At the GFN1-xTB (tight binding) level, AlGa4BAs6 in P3m1 (-2% biaxial strain in the (11-20) plane) shows a volume of 21.3 Å³/atom.